Mn3Fe3Sn2N2 [P-4m2]; PET-OMat-S (machine-learned potential); volume 12.1 Å³ per atom